Computed values

formula; symmetry; functional; formation energy [eV atom⁻¹]
Ta2NiAl3; P63/mmc; GGA-PBEsol; -0.5
CaAl2La; Fm-3m; HSE; -0.3